DFT results

A neutral Ti vacancy (site 1 of 2) in rhombohedral CNbTi [R3m, no. 160] (24-atom host supercell) was studied in mBEEF, where its near-Fermi-level density of states (DOS, window half-width ≈ 0.4 eV) equals 0.568 states/eV per atom.
A neutral Pt vacancy in cubic PtZn3 [Pm-3m, no. 221] (supercell size: 32 atoms, chemical potential limit: Zn-rich) was studied in rev-vdW-DF2 (remark: doubtful: it includes the strain energy of another functional's geometry), where its E_f equals 0.12 eV.
Within DFT (PBEsol), Sn2SiGe [P63mc] is found to have a near-Fermi-level density of states (DOS, window half-width ≈ 0.4 eV) of 0.062 states/eV per atom and a formation energy referenced to the P63/mmc phases of SnGe and SnSi of 4.778 meV/atom.
A Cr substitutional on Mn (site 2 of 2) in hexagonal GaGeMn6 [P-6m2, no. 187] (1 of 18 replaced) was studied in DFT (PBEsol) (remark: doubtful), where its near-Fermi-level density of states (DOS, window half-width ≈ 0.4 eV) equals 1.130 states/eV per atom, its spin polarization P close to the Fermi level equals 25.02 %, its net magnetic moment of the simulation cell (spin only) equals 26.34 μB and its maximum local spin moment equals 1.680 μB.
The (10-10) surface of Ni3Sn [P63/mmc] (9.1 Å film) was studied in DFT (r2SCAN), where its electron work function equals 4.49 eV.
tetragonal Mg5Pd4Sn [P4/mmm, no. 123] was studied in rev-vdW-DF2, where its near-Fermi-level density of states (DOS, window half-width ≈ 0.4 eV) equals 0.308 states/eV per atom.
Within SOGGA, the trigonal N3ScY2 (11-20) surface [P-3m1, no. 164] (8.4 Å thick) (remark: doubtful: it includes the strain energy of another functional's geometry) is found to have a surface formation energy of 2.52 J/m^2.
A Pd substitutional on Au (10-fold site) in tetragonal Au2Cu2Sn [I4mm, no. 107] (1 of 10 replaced) was studied in DFT (r2SCAN), where its lattice parameter along the a axis equals 3.381 Å, its lattice parameter c equals 14.26 Å, its average nearest-neighbor distance at the 10-coordinate dopant site equals 2.707 Å and its ΔV_atom/V_atom equals -0.939 %.
Within DFT (PBEsol), orthorhombic Ge2IrPd [Pmn21, no. 31] is found to have a near-Fermi-level density of states (DOS, window half-width ≈ 0.4 eV) of 0.237 states/eV per atom.
A neutral Sn vacancy in orthorhombic Ga2SnY5 [Fmmm, no. 69] (32-atom supercell, referenced to the pure elements) was studied in PET-OMat-S (machine-learned potential), where its E_f equals 3.36 eV.
Within r2SCAN+rVV10, a neutral Te vacancy (site 2 of 2) in a sheet of Mo5Se8Te2 (30-atom cell) is found to have a theoretical largest energy gap near the Fermi level of 0.811 eV and a theoretical electronic gap between occupied and empty levels of 0.811 eV.
A Pt substitutional on Ru in tetragonal AlRu2Si [P4/mmm, no. 123] (1 of 16 replaced) was studied in rMS-RPBEl (remark: doubtful), where its near-Fermi-level density of states (DOS, window half-width ≈ 0.4 eV) equals 0.289 states/eV per atom.
Within DFT (PBEsol), the (110) surface of Hf3Mn2Pd [P4/mmm] (9.0 Å film) is found to have a near-Fermi-level density of states (DOS, window half-width ≈ 0.2 eV) of 0.982 states/eV per atom, a spin polarization P close to the Fermi level of -44.92 % and a maximum local spin moment of 1.939 μB.
A vanadium substitutional on Ta in orthorhombic Si6TaTi2 [C222, no. 21] (1 of 4 replaced) was studied in DFT (r2SCAN), where its substitution energy E_sub equals 0.21 eV.
CaMgYZn [P4mm] was studied in r2SCAN+SOC, where its near-Fermi-level density of states (DOS, window half-width ≈ 0.2 eV) equals 0.755 states/eV per atom and its avg. Fermi velocity vF equals 3.283 10⁵ m/s.
Na substituting for Sn in La2Sn2O7 [Fd-3m] (1 in 8) was studied in DFT (PBEsol), where its substitution energy E_sub equals 7.00 eV.
Within DFT (PBEsol), rhombohedral CuGePS [R3m, no. 160] (remark: without LO-TO splitting) is found to have a maximum zone-center phonon frequency (no LO-TO splitting) of 397 1/cm.
Within DFT (PBEsol), the orthorhombic Cu2Ti (100) surface [Cmcm, no. 63] (11.8 Å thick) is found to have an electron work function of 4.93 eV.
Within DFT (r2SCAN), a neutral In interstitial in Y3PtAuAgIn3 [P3] (27-atom cell) is found to have a maximum host-atom displacement of 2.531 Å.
The (11-20) surface of Ag4CuIn [P3m1] (8.8 Å film) was studied in vdW-DF2, where its electron work function equals 4.53 eV.
Within EV93, the (001) surface of Mn5Ga6 [Immm] (17.7 Å film) is found to have a net spin moment of 1.37 Bohr magnetons per atom.
monoclinic Al2Ga2S2SeTe [Cm, no. 8] was studied in r2SCAN+rVV10, where its E_onset (α = 10 μm⁻¹) equals 2.937 eV, its reflectance (589 nm) equals 24.20 %, its n at 589 nm equals 2.935, its optical constant k at λ = 589 nm equals 0.045, its n at 193 nm equals 1.930 and its optical constant k at λ = 193 nm equals 2.493.
Within DFT (r2SCAN), a Ta substitutional on Zr (site 4 of 6) in monoclinic IrSb5Zr10 [C2, no. 5] (1 of 20 replaced) is found to have a lattice parameter along the a axis of 12.42 Å, a unit cell dimension b of 11.14 Å, a lattice parameter c of 5.585 Å, an average nearest-neighbor distance at the 15-coordinate dopant site of 3.272 Å and a ΔV_atom/V_atom of -0.884 %.
A neutral Ga vacancy (site 3 of 6) in monoclinic AsGa2N [Pm, no. 6] (24-atom host supercell) was studied in BEEF-vdW, where its near-Fermi-level density of states (DOS, window half-width ≈ 0.4 eV) equals 0.209 states/eV per atom.
monoclinic AuLa2Si2 [C2/m, no. 12] was studied in DFT (PBEsol), where its near-Fermi-level density of states (DOS, window half-width ≈ 0.4 eV) equals 0.657 states/eV per atom.
the orthorhombic BCrW (001) surface [Pnma, no. 62] (10.6 Å thick) was studied in r2SCAN+rVV10, where its electron work function equals 4.59 eV.
A vanadium substitutional on Mo in a sheet of MoS4W (1 of 6 replaced) was studied in r2SCAN-L, where its electron work function equals 5.80 eV.
Hf2WPt [Cmmm] was studied in DFT (PBEsol), where its atomic volume equals 17.7 Å³/atom.
Within r2SCAN+D3(BJ), monoclinic H3I6Sc2Y [Cm, no. 8] is found to have a ΔEf of -1.41 eV atom⁻¹.
Within DFT (r2SCAN), a neutral N vacancy (site 3 of 4) in monoclinic N8Si3Sn3 [C2, no. 5] (28-atom supercell, referenced to the pure elements) is found to have an E_f of 3.21 eV.
Within optB86b-vdW, the triclinic Ca2CrN3 (100) surface [P-1, no. 2] (4.7 Å thick) is found to have an electron affinity (EA) of 2.14 eV.
Within HISS, the rhombohedral AsHgP (11-20) surface [R3m, no. 160] (10.2 Å thick) is found to have an electron affinity (EA) of 4.55 eV.